Computed values

Calculations on FeO2H (Pnnm) with DFT-PBE yield a total magnetic moment per atom of 0.00 μ_B/atom.
With r2SCAN+rVV10, we obtain for tetragonal Li₂MnBeP₂ (P4/nmm, No. 129) a total magnetic moment per atom of 0.00 μ_B/atom.
Calculations on monoclinic Tl₄SnSBr₄ (Pm, No. 6) with r2SCAN+rVV10 yield a total magnetic moment per atom of 0.00 μ_B/atom.
With PBE+D3, we obtain for triclinic Si₂H₄Cl₃ (P1, No. 1) a total magnetic moment per atom of 0.00 μ_B/atom.
With DFT-PBE, we obtain for orthorhombic EuBrCl (Pnma, No. 62) a total magnetic moment per atom of 2.33 μ_B/atom.
Calculations on monoclinic CoF₃ (cobalt trifluoride) (C2/m, No. 12) with r2SCAN+U yield a total magnetic moment per atom of 0.00 μ_B/atom.
With DFT-HSE06, we obtain for CsTlF3 (Fm-3m) a total magnetic moment per atom of 0.00 μ_B/atom.
Calculations on KCrCl3 (P212121) with r2SCAN+U yield a total magnetic moment per atom of 0.80 μ_B/atom.
Calculations on hexagonal MgNbVB₆ (P6̄m2, No. 187) with DFT-r2SCAN yield a total magnetic moment per atom of 0.00 μ_B/atom.
Calculations on tetragonal Fe₂Ru₆AlSi₃ (P4/mmm, No. 123) with DFT-r2SCAN yield a total magnetic moment per atom of 0.00 μ_B/atom.
Calculations on RbLiSi2O5 (P21212) with DFT-r2SCAN yield a total magnetic moment per atom of 0.00 μ_B/atom.
Calculations on tetragonal Mn₂CoH₅Se (I4mm, No. 107) with r2SCAN+rVV10 yield a total magnetic moment per atom of 0.00 μ_B/atom.
Calculations on tetragonal MnB₂S₄ (I4̄, No. 82) with DFT-r2SCAN yield a total magnetic moment per atom of 0.00 μ_B/atom.
Calculations on tetragonal Rb₃PdH₅ (P4/mbm, No. 127) with DFT-r2SCAN yield a total magnetic moment per atom of 0.00 μ_B/atom.
Calculations on trigonal Rb₃AuBrF₃ (P3m1, No. 156) with DFT-r2SCAN yield a total magnetic moment per atom of 0.00 μ_B/atom.
With r2SCAN+rVV10, we obtain for monoclinic TaI₂Br₃ (C2/m, No. 12) a total magnetic moment per atom of 0.00 μ_B/atom.